InNaO [P4/mmm, No. 123], biaxially strained by +0.75% in the (110) plane by DFT (PBE) -> density of states within about 0.2 eV of the Fermi energy 0.220 states/eV per atom, strain energy 0.788 meV atom⁻¹, mean in-plane stress σ_∥ (positive = tensile) 1.027 GPa
hexagonal Sb2Te [P-3m1, No. 164], biaxially strained by +0.5% in the (0001) plane by revPBE (remark: doubtful) -> density of states within about 0.2 eV of the Fermi energy 0.081 states/eV per atom
ordered Sb2Se1.5S1.5 [Pmn21, No. 31] by PBE+D3(BJ) -> maximum distance from Se to its first-shell neighbors 3.050 Å
NiCu4 [C2/m, No. 12] by WC -> V/N 11 Å³/atom